Rb2Cu2HfS4 (C222, #21), -1.5% uniaxial strain along [001] by DFT-PBEsol → calculated minimum direct band gap 2.204 eV
WMoRu5Ir (Amm2, #38) by DFT-r2SCAN → density of states N(E) averaged over approximately E_F ± 0.2 eV 0.810 states/eV per atom
TlSnSe3 (P-31m) by DFT (LDA) → lowest Γ-point phonon frequency excluding acoustic modes (imaginary reported as negative) 17.39 cm-1
B2 ScAl by DFT-r2SCAN → density of states N(E) averaged over approximately E_F ± 0.4 eV 0.440 states/eV per atom